DFT results

formula, case, theory, remark, isotropic ¹⁹⁵Pt hyperfine coupling constant A_iso [MHz]
c-silicon, "platinum-carbon pair (Pt(Si)–C(Si)), charge -1, spin 1/2, about Cs symmetry, nucleus: Pt with 1 C at 2.19 Å and 3 Si at 2.34 to 2.40 Å, part of the defect and with the most spin", r²SCAN on HSE06 geometries, "transition-metal guests' couplings missed their lab check; much of the isotropic part may be the PAW potential's error; the orbital term is left out, and may be large; in a test radical the isotropic part was over 25% off the all-electron value", -316